r²SCAN+U run on BiSnMoO₆ [P4₂nm, #102] finished: mean electron mass = 2.70 m_e
DFT-r2SCAN run on Ta3Al2C [P4132] finished: calculated band gap = 0.00 eV
r²SCAN+rVV10 run on C₁₁H₁₂N₂O [P2₁, #4] finished: electron mass (along [101]) = 2.5 m_e, electron mass (along b) = 4.1 m_e, electron mass (at 24° from a) = 14 m_e
DFT-r2SCAN run on Ta₅GaGe₂ [I4/mcm, #140] finished: colour CIELAB (L*) = 77, colour CIELAB (a*) = 0.00, colour CIELAB (b*) = 3, colour CIELAB (C*) = 3
r²SCAN+SOC run on Ba2ScInS5 [Cmc21] finished: valence spin splitting = 0.00 meV, valence spin splitting coefficient α = 0.11 eV Å, conduction spin splitting = 0.00 meV
DFT-HSE06 run on Zr₆CBr₁₂ [R-3, #148] finished: calculated least direct gap = 0.90 eV, calculated band gap with spin-orbit coupling = 0.83 eV
r²SCAN+U run on KCaPu₂Br₈ [P2/m, #10] finished: states at the Fermi level = 0.46 per eV per atom
r²SCAN+U run on Sr₂Cu₂FeAlO₇ [Ima2, #46] finished: shear modulus = 54.5 GPa, Young's modulus = 142 GPa, Poisson ratio = 0.30, density = 5.14 g/cm³, hydrostatic bulk modulus = 121 GPa, universal anisotropy index = 0.18
r²SCAN+SOC run on Li₆NI₂F [Pmmn, #59] finished: valence spin splitting = 0.00 meV, valence spin splitting coefficient α = 0.00 eV Å, conduction spin splitting = 0.00 meV, conduction spin splitting coefficient α = 0.00 eV Å
DFT-r2SCAN run on Al [Pm-3n, #223] finished: interband ε2 (3 eV) = 5.4, interband ε2 (5 eV) = 1.3
DFT-r2SCAN run on TlIn2GaF6 [R-3] finished: nearest neighbours (Ga–F) = 1.91 Å, nearest neighbours (In–F) = 2.48 Å, nearest neighbours (Tl–F) = 2.84 Å
r²SCAN+rVV10 shifted to the HSE06 gap run on SrHgBr₄ [I4₁/a, #88] finished: refractive index at long wavelengths = 2.00, electronic permittivity = 3.98, refractive index at 589 nm = 2.08, birefringence at long wavelengths = 0.071, birefringence at 589 nm = 0.086, Abbe number = 14
r²SCAN+rVV10 run on BaSrAuSb [F-43m] finished: electrons per atom (filled shells, Ba 5p) = 6.0, band centre from the valence band top (filled shells, Ba 5p) = -13.53 eV, electrons per atom (filled shells, Au 5d) = 9.9, band centre from the valence band top (filled shells, Au 5d) = -3.71 eV, electrons per atom (filled shells, Sb 5s) = 1.8, band centre from the valence band top (filled shells, Sb 5s) = -8.30 eV
DFT-r2SCAN run on YSc₂Zn [Immm, #71] finished: permittivity at 633 nm (ε1) = 0.48, permittivity at 633 nm (ε2) = 15
DFT-r2SCAN run on PdRhO₃ [Cmmm, #65] finished: states at the Fermi level = 0.28 per eV per atom
DFT-r2SCAN run on Y₂HfPt₂ [P4/mbm, #127] finished: reflectance (450 nm) = 50 %, reflectance (550 nm) = 55 %, reflectance (633 nm) = 55 %, reflectance (650 nm) = 54 %